Simulation summary

At the transition-state theory on optB88-vdW//r²SCAN+rVV10 level, the reaction [C8H20NSi]* + HfCp(NMe2)3 → NMe2* + [C8H20NSi]Hf(C5H5)(NMe2)2* (HfCp(NMe2)3 = (cyclopentadienyl)tris(dimethylamido)hafnium) at a full inhibitor layer of butyl(dimethylamino)dimethylsilane (bound by SiMe2(nBu)(NMe2) → SiC8H20N* + ½ H2; 2.0 per nm²), less one molecule per cell, on bare W(110) (1.48 nm² cell, gas at 10 Pa) (remark: not checked against measurements; with estimated vibrations) shows a log10 of the net rate per site in s⁻¹ at 150 °C, for this reaction in the absence of competing ones of -20.6, a log10 of the net rate per site in s⁻¹ at 250 °C, for this reaction in the absence of competing ones of -18.0 and a log10 of the net rate per site in s⁻¹ at 350 °C, for this reaction in the absence of competing ones of -16.3.
At the r²SCAN level, a free-standing 1.56 nm diameter [111] nanowire of IrAl (Pm-3m) (74 atoms per repeat, as Al37Ir37) (remark: not checked against measurements) shows an E − E$_{bulk}$ per atom at 0 K of 0.519 eV/atom and a surface excess energy based on nominal area at 0 K of 2.42 J m-2.
According to ωB97M-V//r²SCAN+rVV10, GaMe3 adsorbed on fluorinated β-Ga2O3(010), with 2.9 terminal F and 8.7 bridging F per nm² (coverage 0.73 per nm², reacted: split into GaC2H6 (on F) and CH3 (on Ga), 1 Ga-C bond opened) (remark: not checked against measurements; the surface is metastable, as it has a lower form; other products may be lower) has a reactive adsorption energy from the gas (negative if exothermic) of -2.75 eV.
According to r²SCAN+rVV10, a surface Si atom (bonded to 3 Si, and to Si of the adsorbate; 0.3 Å below the adsorbate-free surface's top heavy atom) beside reacted SiH3(NEt2) (split into SiH3 (on Si) and C4H10N (on Si)) on bare Si(100) slab with p(2×2) dimer buckling (areal coverage of 0.85 per square nanometer) (remark: other products may be lower) has a smallest bond length d(Si–Si) of 2.36 Å, a largest bond length d(Si–Si) of 2.42 Å and a distance from Si to the bonded Si atom of the adsorbate of 2.34 Å.
According to ωB97X-D3(BJ), the transition state of the gas-phase reaction HfCp2Cl2 + C6H5OH → Hf(OC6H5)CpCl2 + CpH (singlet path; second reactant: a molecular model of a phenolic hydroxyl; surface modeled: an oxidised carbon mask, or a resist) has an imag. freq. (abs. value) of 1286 cm-1 and a net Hirshfeld charge on the first reactant moiety of 0.00 e.
At the r²SCAN+rVV10 level, one Al atom on an unsupported 1H-MoS$_2$ monolayer in which a single Mo is replaced with Re (at the transition state for crossing the sheet) shows an out-of-plane distance from the center plane of the sheet of 0.78 Å, a q$_{Bader}$(Al) of 2.27 e, a Hirshfeld moment on Al of 0.00 μ_B, a spin moment of the whole cell (N↑ − N↓) of 0 μ_B, a distance of closest approach between Al and S atoms of 2.10 Å and a distance of closest approach between Al and Re atoms of 2.32 Å.
At the r²SCAN+rVV10 level, the etch step (*O)2(*S)SiF + HF(g) → (*O)(*S)SiF2 + *OH (HF breaking the Si-O back bond; S in place of one of the site's O neighbours) on hydroxylated low-cristobalite SiO$_2$(101) with 4.9 non-geminal silanols per nm² (1.63 nm² slab cell) (remark: this method missed its lab check on barriers) shows an intrinsic barrier from the adsorbed state of 1.62 eV, a TS energy relative to separated reactants of 0.89 eV and a reverse reaction barrier of 0.86 eV.
At the r²SCAN level, an O atom (neighbours Ga at 1.87 Å (which has 4 O), Zn at 1.91 Å (3 O), Zn at 2.07 Å (4 O), Zn at 2.10 Å (4 O); 2.84 Å from the defect) at an O vacancy (charge +2; the missing O was bonded to 4 Zn; nearest metals Zn at 1.9 Å, Zn at 2.4 Å, Zn at 2.7 Å, Zn at 2.8 Å and Ga at 3.1 Å) in amorphous gallium-zinc oxide (1:5 Ga:Zn) (remark: not checked against measurements; a learned potential made the glass; includes a lasting rearrangement of the glass; without the cell's charged background, about 0.2 eV higher per unit of positive charge; with the core hole its sign may differ) shows an initial-state ΔBE(O 1s) vs. the O mean in the defect-free film of 0.63 eV and a change in the atom's initial-state O 1s binding energy on introducing the defect of 0.87 eV.
At the HSE level, Sc+Ta co-substituted ZrO$_2$ with the tetragonal P42/nmc structure (cation-site fractions: 6.25% Sc, 6.25% Ta) (relaxed lattice parameters and positions (zero stress), one Zr$_{28}$Sc$_2$Ta$_2$O$_{64}$ SQS, no configurational averaging) (remark: not checked against measurements) shows a calculated electronic band gap (counting any defect levels) of 5.58 eV.
According to r²SCAN ΔSCF on r²SCAN+rVV10 geometries, a surface Cu atom (bonded to 9 Cu, and to Cl of the adsorbate; level with the adsorbate-free surface's top heavy atom; one of 4 alike) beside reacted SiMeCl3 (split into CH3Cl2Si (on Cu) and Cl (on Cu)) on bare (111)-oriented copper surface (areal coverage of 1.14 per square nanometer) (remark: its lab check passed, but had no case like this; other products may be lower) has a Cu 2p3/2 BE (vs. E$_F$, one-point calibration to experiment) of 932.59 eV, a Cu 2p3/2 binding energy shift relative to the substrate peak of -0.21 eV, a Cu 2p3/2 CLS in the initial-state approximation, relative to the substrate peak of -0.35 eV and a final-state contribution to the Cu 2p3/2 core-level shift relative to the substrate peak of 0.14 eV.
According to r²SCAN-D4//ωB97X-D3(BJ) (ωB97X-V for some structures), the gas-phase oxidative-addition pathway from Mo(CO)₅ + SiH₂Cl₂ to MoH(SiHCl₂)(CO)₅ (remark: the same calculation in ωB97M-V missed its lab check on activation energies) has an activation enthalpy ΔH‡ at 298 K for the singlet pathway from isolated reactants of -65.7 kJ mol⁻¹.
At the HSE level, interstitial Na in Si2N2O (Cmc21) (in the lowest form on its migration path) (remark: not checked against measurements) shows an algebraically smallest eigenvalue of P$_{ij}$, the elastic dipole tensor, in the +1 charge state with E$_F$ at the valence-band edge (positive if the crystal expands) of -1.4 eV, a middle principal elastic dipole moment at charge +1, Fermi level at VBM (sign convention: positive expands the crystal) of -1.1 eV and a largest principal value of the elastic dipole tensor in charge state +1 with the Fermi level at the VBM (positive for lattice expansion) of 1.9 eV.
At the r²SCAN+rVV10 level, perovskite SrTiO$_3$:Zr (1 Zr_Ti per 4 f.u.) ((111)-oriented film, in-plane lattice parameters fixed to those of SrRuO$_3$, space group P1) (remark: not checked against measurements; for one orientation of the dopants) shows a maximum oxygen offset with respect to its site in the ideal structure of 0.40 Å.
According to HSE06 ΔSCF on r²SCAN geometries, a Ga atom (neighbours O at 1.81, 1.82 and 1.84 Å; H at 1.69 Å; nearest metal Ga at 2.99 Å; 1.69 Å from the defect) at an O vacancy holding one H (charge +1; as H on metal; the missing O was bonded to 3 Ga; nearest metals Ga at 1.7 Å, Ga at 1.9 Å, Ga at 2.0 Å, Zn at 3.5 Å and Zn at 3.5 Å) in amorphous InGaZnO_x (In/Ga/Zn molar ratio 1/3/2) (remark: not checked against measurements; a learned potential made the glass; without the cell's charged background, about 0.2 eV higher per unit of positive charge) has a Ga 2p core-level binding energy shift relative to the Ga average in the defect-free film of 0.24 eV.
At the r²SCAN level, the vacancy–F complex (Va$_{\mathrm{O}}$–F$_{\mathrm{O}}$) in monoclinic HfO$_2$ (P2$_1$/c) (first O site 4-coordinate by Hf, mean 2.20 Å, second O site 3-coordinate by Hf, mean 2.08 Å, spin-only moments 1 μB (charge +2) and 0 μB (charge +1), charge +2 in a higher-lying local minimum) (remark: the pair isn't bound at some charges; from an extrapolated curve; such barriers missed their lab check, and real ones can be far lower) shows a height of the crossing point above the initial-state minimum in the configuration coordinate diagram, electron capture at q = +2 of 0.27 eV.
According to RPBE, niobium at the Σ11 (113)[1$\bar{1}$0] symmetric tilt boundary of body-centered cubic Mo (solute coverage of one atom per 0.99 nm²) (remark: the same calculation in r2SCAN missed its lab check) has an E$_{seg}$ at the most favorable segregation site, relative to a substitutional site in bulk Mo (negative if bound) of -0.50 eV.
According to HISS + transition-state theory with r²SCAN prefactors, O-vacancy defect in low-density a-InGaZnO$_4$ (4.75 g cm⁻³) (realization no. 3 of the 168-atom cell) (remark: a learned potential made the glass; not checked against measurements) has a log10 diffusion coefficient (cm²/s) of the defect with charge +2 at T = 100 °C of -23.4, a log10 diffusion coefficient (cm²/s) of the defect with charge +2 at T = 200 °C of -18.7, a log10 diffusion coefficient (cm²/s) of the defect with charge +2 at T = 300 °C of -15.6 and a log10 diffusion coefficient (cm²/s) of the defect with charge +2 at T = 400 °C of -13.4.
According to binary-encounter-Bethe (BEB) theory on Hartree-Fock orbitals with an ωB97M-V threshold, gaseous AlCl(NiPr2) (name: chloro(diisopropylamido)aluminium) (remark: not checked against measurements) has a total electron impact ionisation cross-section at 8 eV of 0.0631 Å², a total electron impact ionisation cross-section at 10 eV of 0.505 Å², a total electron impact ionisation cross-section at 12 eV of 1.10 Å², a total electron impact ionisation cross-section at 15 eV of 3.12 Å², a total electron impact ionisation cross-section at 20 eV of 8.44 Å² and a total electron impact ionisation cross-section at 30 eV of 16.1 Å².
At the ωB97M-V/SMD//B3LYP-D4 with no outer waters level, the aqueous conversion of [Bi(C2H8N2)(H2O)5]³⁺ (distorted pentagonal bipyramidal, singlet, ligand bound by 2 amine N) to [Bi(C2H9N2)(OH)(H2O)4]³⁺ (pentagonal pyramidal, singlet, ligand bound by 1 amine N, protonated at amine N) (balanced by liquid water; ligand, in any protonation state: ethylenediamine) (remark: not checked against measurements) shows a ΔG°(25 °C) of 5.6 kJ mol⁻¹.
According to transition-state theory on r²SCAN+rVV10, (cyclopentadienyl)tris(dimethylamido)hafnium adsorbed on a full inhibitor layer of hexanethiol (bound by HexSH → C6H13S* + ½ H2; 5.7 per nm²) on Ru (0001), bare (A = 1.57 nm², P = 10 Pa) (remark: not checked against measurements; with estimated vibrations) has a log10(θ) at adsorption-desorption equilibrium for the intact molecule, 250 °C, reactions ignored of -11.5.
According to ωB97M-V//PBE0-D3(BJ), the gas-phase reaction SiH2Me2 + HF → SiH2MeF + CH4 has a molar enthalpy of reaction, Δ_rH_m, at 298 K of -137.6 kJ mol⁻¹, a ΔG (298 K, 1 bar) of -138 kJ mol⁻¹, a ΔG (500 K, 1 bar) of -138 kJ mol⁻¹ and a ΔG (700 K, 1 bar) of -137 kJ mol⁻¹.
At the ωB97X-D3(BJ) level, gaseous MnF2⁺ (quintet, cation of: manganese difluoride) shows a Hirshfeld charge on Mn of 1.19 e, a Hirshfeld net atomic charge on each fluorine of -0.09 e, a Mn Hirshfeld spin population of 3.79 and a Hirshfeld atomic spin population of each F of 0.10.
At the RPBE on r²SCAN geometries level, a Cu substitutional on Ti (Cu$_{\mathrm{Ti}}$) in Ti$_2$N (P4$_2$/mnm) (remark: not checked against measurements) shows an E$_{sol}$(Cu), μ_Cu = E$_{bulk}$(Cu), μ_Ti = E$_{bulk}$(Ti) of 3.06 eV.
At the transition-state theory on rev-vdW-DF2//r²SCAN+rVV10 level, bis(dimethylamino)dimethylsilane adsorbed on a-TiO$_2$ with an OH site density of 4.1 sites/nm² (in-plane cell area 1.46 nm²) (remark: not checked against measurements; one patch of a glass that a learned potential made) shows a molecular desorption activation energy from the local Arrhenius slope at 250 °C of 0.99 eV, a 150 °C rate constant for desorption as the intact molecule, as log10(k/s⁻¹) of 8.9, a 250 °C rate constant for desorption as the intact molecule, as log10(k/s⁻¹) of 11.1 and a 350 °C rate constant for desorption as the intact molecule, as log10(k/s⁻¹) of 12.7.
At the r²SCAN with a full core hole level, an O atom (neighbours Ga at 1.80 Å (which has 4 O), Zn at 1.96 Å (4 O), Zn at 1.96 Å (4 O)) in amorphous InGaZnO_x (In/Ga/Zn molar ratio 1/1/2) (undefected host, quenched structure no. 2, broadening width 1 eV, energies corrected to reproduce the experimental peak in ZnO) (remark: such values missed their lab check; a learned potential made the glass) shows an O K-edge onset energy (σ = 0.25 Mb) of 532.12 eV, an E$_{centroid}$ (O K-edge XAS, 528–548 eV) of 538.51 eV, a X-ray absorption peak energy E$_p$ (O K edge, 1st of 3 peaks) of 535.5 eV, an O K-edge XAS peak position (peak 2 of 3) of 537.1 eV and a position of the 3rd of 3 oxygen K-edge X-ray absorption peaks of 541.1 eV.
At the r²SCAN+rVV10 level, tetrakis(dimethylamido)zirconium adsorbed on TiN(111), with a full layer of O in the places of the next N, and H on one O in three (0.93 nm² cell) (remark: a lower, reacted state exists) shows a nearest-neighbour distance from the molecule's H to surface O of 2.41 Å and a net QTAIM (Bader) charge of the adsorbed species of 0.02 e.
According to r²SCAN, an In atom (with a share of the trapped electrons; neighbours O at 2.07, 2.10 and 2.11 Å; nearest metal In at 2.86 Å; 4.0 Å from the defect) at an O vacancy holding one H (charge -1; as H on metal; the missing O was bonded to 1 In and 2 Ga; nearest metals Ga at 1.9 Å, In at 2.0 Å, Ga at 2.7 Å, Zn at 3.1 Å and Zn at 3.3 Å) in amorphous InGaZnO_x (In/Ga/Zn molar ratio 2/1/1) (remark: not checked against measurements; a learned potential made the glass; it may ionize in a larger cell; metals trap two of the electrons, and in HSE06 such forms are almost never as stable as charge +1; without the cell's charged background, about 0.2 eV higher per unit of positive charge; with the core hole its sign may differ) has an initial-state ΔBE(In 1s) vs. the In mean in the defect-free film of 0.08 eV and a change in the atom's initial-state In 1s binding energy on introducing the defect of -0.16 eV.
At the r²SCAN+rVV10 level, perovskite CaTiO3 with 3 Y for Ca and 3 Al for Ti in 8 formula units (one quasi-random cell, stress-free, space group P1, pseudocubic axes a ≤ b ≤ c) (remark: not checked against measurements; the perovskite cell's tilts and polarity may come from its cation order) shows an avg. ∠M–X–M (X = anion linking MX₆ octahedra) of 153.5 degrees and a maximum deviation of the cell angles from 90° of 1.2 degrees.
At the ωB97M-V/SMD//B3LYP-D4 level, the aqueous cleavage of the Si-H bond of Si(GeH3)(SiH3)(OH)-H (a cluster model of SiGe) by OH⁻ (3 further explicit waters, etchant at 1 mol/L, associative path) (remark: this method missed its lab check) shows a gas-phase electronic component of the free-energy barrier at 25 °C of 65.1 kJ mol⁻¹, a ΔΔG‡_solv (continuum model, 25 °C) of -6.5 kJ mol⁻¹, a zero-point vibrational energy (ZPVE) contribution to the Gibbs energy of activation at 25 °C of -15.6 kJ mol⁻¹, a thermal correction to ΔH‡ at 25 °C (ZPE not included) of -3.7 kJ mol⁻¹ and an activation entropy term −TΔS‡ at 25 °C of 11.3 kJ mol⁻¹.
According to LC-ωPBE-D3(BJ)/SMD//B3LYP-D4 with no outer waters, [B(OH)$_4$]⁻ + HF = [BF(OH)$_3$]⁻ + H$_2$O (aqueous) (remark: not checked against measurements, and ωB97M-V/SMD's mean absolute error on binding constants is 8.1 log units) has a decimal logarithm of the equilibrium constant K at 25 °C of 10.3.
According to r²SCAN, AlN (P6$_3$mc) (WZ, (11$\bar{2}$2)[$\bar{1}$$\bar{1}$23] shear loading, other σ$_{ij}$ = 0) (remark: not checked against measurements) has an engineering shear strain γ$_m$ corresponding to the stress maximum of 24.5 %.
According to r²SCAN, TaLiO$_3$ (R3c) (LiNbO$_3$ structure, under uniaxial compressive stress along [10$\bar{1}$0]) (remark: past the first instability in r2SCAN) has a stiffness of the softest long-wavelength acoustic mode at 18% compressive strain of -4.2 GPa and a stiffness of the softest long-wavelength acoustic mode at 20% compressive strain of -38.2 GPa.